First-principles data

Q: What does rev-vdW-DF2 give for an ordered monolayer of the thiol C12H23F3S (R-SH → RS* + ½ H2, R = 12,12,12-trifluorododecyl) on (110) face of bare tungsten (grafting density 4.04 molecules/nm², 2 per simulation cell) (remark: this kind of calculation missed its lab check)?
A: The monolayer thickness (from the uncoated surface's top atom to the molecules', not counting H) is 14.7 Å.

Task: estimate the rev-vdW-DF2 result for an ordered monolayer of the carboxylic acid C12H24O2 (R-COOH → RCOO* + ½ H2, R = undecyl) on (0001) face of bare cobalt (grafting density 3.81 molecules/nm², 1 per simulation cell) (remark: this kind of calculation missed its lab check).
Answer: monolayer thickness (from the uncoated surface's top atom to the molecules', not counting H) 12.5 Å

Task: estimate the rev-vdW-DF2 result for an ordered monolayer of the thiol C12H10S (R-SH → RS* + ½ H2, R = biphenyl-4-yl) on (110) face of bare molybdenum (grafting density 4.77 molecules/nm², 2 per simulation cell) (remark: this kind of calculation missed its lab check).
Answer: monolayer thickness (from the uncoated surface's top atom to the molecules', not counting H) 10.5 Å

Q: What does rev-vdW-DF2 give for an ordered monolayer of the thiol C18H38S (R-SH → RS* + H*, R = octadecyl, H* on a surface anion) on pristine m-HfO<sub>2</sub>(-111) (grafting density 2.29 molecules/nm², 1 per simulation cell) (remark: this kind of calculation missed its lab check)?
A: The monolayer thickness (from the uncoated surface's top atom to the molecules', not counting H) is 10.4 Å.

Task: estimate the rev-vdW-DF2 result for an ordered monolayer of the thiol C12H10S (R-SH → RS* + H*, R = biphenyl-4-yl, H* on a surface anion) on clean α-Al<sub>2</sub>O<sub>3</sub>(0001) surface (grafting density 2.56 molecules/nm², 1 per simulation cell) (remark: this kind of calculation missed its lab check).
Answer: monolayer thickness (from the uncoated surface's top atom to the molecules', not counting H) 6.3 Å

Task: estimate the rev-vdW-DF2 result for an ordered monolayer of the thiol C12H26S (R-SH → RS* + ½ H2, R = dodecyl) on (111) face of bare iridium (grafting density 4.49 molecules/nm², 2 per simulation cell) (remark: this kind of calculation missed its lab check).
Answer: monolayer thickness (from the uncoated surface's top atom to the molecules', not counting H) 14.1 Å

Q: What does rev-vdW-DF2 give for an ordered monolayer of the phosphonic acid C2H7O3P (R-PO(OH)2 → RPO3H* + H*, R = ethyl, H* on a surface anion) on bare (111)-oriented Cu<sub>2</sub>O surface (grafting density 3.23 molecules/nm², 1 per simulation cell) (remark: this kind of calculation missed its lab check; a non-stoichiometric surface may be more stable; includes a rearrangement of the surface)?
A: The monolayer thickness (from the uncoated surface's top atom to the molecules', not counting H) is 4.1 Å.

Task: estimate the rev-vdW-DF2 result for an ordered monolayer of the sulfonic acid C6H6O3S (R-SO3H → RSO3* + H*, R = phenyl, H* on a surface anion) on bare anatase TiO2(101) (5.17 molecules per nm², 2 per cell) (remark: this kind of calculation missed its lab check).
Answer: monolayer thickness (from the uncoated surface's top atom to the molecules', not counting H) 6.5 Å

Task: estimate the rev-vdW-DF2 result for an ordered monolayer of the thiol C7H8S (R-SH → RS* + ½ H2, R = benzyl) on (111) face of bare copper (grafting density 5.21 molecules/nm², 2 per simulation cell) (remark: this kind of calculation missed its lab check; without the metal adatoms that real thiolates bind).
Answer: monolayer thickness (from the uncoated surface's top atom to the molecules', not counting H) 7.1 Å

Q: What does rev-vdW-DF2 give for an ordered monolayer of the phosphonic acid C10H6F17O3P (R-PO(OH)2 → RPO3* + H2, R = 1H,1H,2H,2H-perfluorodecyl) on (0001) face of bare ruthenium (grafting density 3.17 molecules/nm², 2 per simulation cell) (remark: this kind of calculation missed its lab check)?
A: The monolayer thickness (from the uncoated surface's top atom to the molecules', not counting H) is 14.4 Å.

Task: estimate the rev-vdW-DF2 result for an ordered monolayer of the silanetriol C12H25F3O3Si (O-H* + R-Si(OH)3 → O-Si(OH)2R* + H2O, R = 12,12,12-trifluorododecyl) on silanol-terminated alpha-quartz SiO<sub>2</sub>(0001) (9.7 OH nm⁻², all geminal) (grafting density 4.87 molecules/nm², 1 per simulation cell) (remark: this kind of calculation missed its lab check; the silanes aren't cross-linked; includes a rearrangement of the surface).
Answer: monolayer thickness (from the uncoated surface's top atom to the molecules', not counting H) 16.2 Å

Q: What does rev-vdW-DF2 give for an ordered monolayer of the thiol C18H38S (R-SH → RS* + ½ H2, R = octadecyl) on bare TiN(100) (3.74 molecules per nm², 1 per cell) (remark: this kind of calculation missed its lab check)?
A: The monolayer thickness (from the uncoated surface's top atom to the molecules', not counting H) is 17.7 Å.

Q: What does rev-vdW-DF2 give for an ordered monolayer of the amine C4H11N (R-NH2 → RNH2*, R = butyl) on bare monoclinic ZrO2(-111) (2.25 molecules per nm², 1 per cell) (remark: this kind of calculation missed its lab check)?
A: The monolayer thickness (from the uncoated surface's top atom to the molecules', not counting H) is 3.0 Å.

Task: estimate the rev-vdW-DF2 result for an ordered monolayer of the alkene C14H28 (Si-H* + R-CH=CH2 → Si-CH2CH2R*, R = dodecyl) on dimerized Si(100)-(2×1) with each dimer atom's dangling bond saturated by one H (grafting density 3.38 molecules/nm², 2 per simulation cell) (remark: this kind of calculation missed its lab check).
Answer: monolayer thickness (from the uncoated surface's top atom to the molecules', not counting H) 10.8 Å